First-principles data

According to r²SCAN+rVV10, InAsTe3 [P21/m] has a plasma frequency of 0.47 eV, an rms band velocity at the Fermi level of 3.00 ×10⁵ m/s, an interconnect figure of merit ρλ of 782 ×10⁻¹⁶ Ω m², a lowest plasma frequency ωp of 0.34 eV, a maximum plasma frequency of 0.57 eV and a product of bulk resistivity and mean free path (ρ0λ) along the optimal axis of 616 ×10⁻¹⁶ Ω m². According to r²SCAN+rVV10, Rb2ZnAsH [P21/m] has a Zn–H nearest-neighbor distance of 1.69 angstrom, a Zn–As nearest-neighbor distance of 2.41 angstrom and a Rb–H nearest-neighbor distance of 2.89 angstrom.